First-principles data

| crystal | space group | functional | energy of formation [eV/atom] | lab value |
|---|---|---|---|---|
| Na7Zn3Cl13 | P63 | r²SCAN | -1.78 | - |
| monoclinic ordered SrMg₁.₂Hg₀.₈P₂ | #12 | r²SCAN | -0.89 | - |
| tetragonal B1 Co1 N1 Sc1 | #129 | r²SCAN | -1.16 | - |
| cubic Cu3 P1 | #221 | r²SCAN | 0.26 | Cu3 P1 (P63cm): formation enthalpy = -125 kJ/mol |